Simulation summary

DFT-HSE06 predicts that mercury substituting for silicon in beta-Si3N4 (charge 0, spin 1, about Cs symmetry, nucleus: N with 2 Si at 1.71 Å and 1 Hg at 2.16 Å, 3.15 Å from the atom with the most spin) has a smallest-magnitude principal value of the ¹⁴N hyperfine tensor of -4.97 MHz, a ¹⁴N principal hyperfine coupling constant (middle by magnitude) of -5.29 MHz, a largest-magnitude principal value of the ¹⁴N hyperfine tensor of 37.3 MHz and a part of the ¹⁴N hyperfine constant a_iso due to core-electron spin polarization of -14.1 MHz. DFT-HSE06 predicts that a defect pair of zirconium substituting for aluminum and zinc substituting for aluminum in AlN (charge +1, spin 1/2, about Cs symmetry, nucleus: N with 4 Al at 1.89 Å, 2.92 Å from the atom with the most spin, mean of 2 alike) has a smallest-magnitude principal value of the ¹⁴N hyperfine tensor of 0.01 MHz, a ¹⁴N principal hyperfine coupling constant (middle by magnitude) of 0.05 MHz, a largest-magnitude principal value of the ¹⁴N hyperfine tensor of 7.84 MHz and a part of the ¹⁴N hyperfine constant a_iso due to core-electron spin polarization of -2.48 MHz. DFT-HSE06 gives a defect pair of silicon substituting for hafnium and nitrogen substituting for oxygen in ferroelectric orthorhombic HfO2 (charge 0, spin 1/2, on the O site with 3 Hf at a mean 2.10 Å, about C1 symmetry, nucleus: N with 1 Si at 1.83 Å and 2 Hf at 2.24 to 2.29 Å, part of the defect and with the most spin) (remark: this charge is never the stable one; the electron may be partly the host's own) a smallest-magnitude principal value of the ¹⁴N hyperfine tensor of -12.3 MHz, a ¹⁴N principal hyperfine coupling constant (middle by magnitude) of -12.9 MHz, a largest-magnitude principal value of the ¹⁴N hyperfine tensor of 104 MHz and a part of the ¹⁴N hyperfine constant a_iso due to core-electron spin polarization of -39.5 MHz. DFT-HSE06 predicts that cobalt substituting for boron in cubic BN in F-43m (charge 0, spin 1, about Cs symmetry, nucleus: N with 3 B at 1.51 to 1.53 Å and 1 Co at 1.79 Å, 1.79 Å from the atom with the most spin) has a smallest-magnitude principal value of the ¹⁴N hyperfine tensor of 0.69 MHz, a ¹⁴N principal hyperfine coupling constant (middle by magnitude) of 2.52 MHz, a largest-magnitude principal value of the ¹⁴N hyperfine tensor of 10.7 MHz and a part of the ¹⁴N hyperfine constant a_iso due to core-electron spin polarization of -2.75 MHz.